According to r2SCAN+rVV10, RaThBr6 (space group No. 15) has a cell volume per atom of 37 Å³/atom.